VPd2NiGe2 in P2_1/m, monoclinic | DFT-PBEsol | V/N 13.8 A^3/atom
Ni3GaTe2, sheet | MS0 | WF 4.34 eV